First-principles data

RPBE run on Ti diffusion along the bcc W Σ3[1-10](111) STGB (remark: the same calculation in r2SCAN missed its lab check) finished: segregation energy relative to the most stable site in bulk W (negative = favourable) = 0.11 eV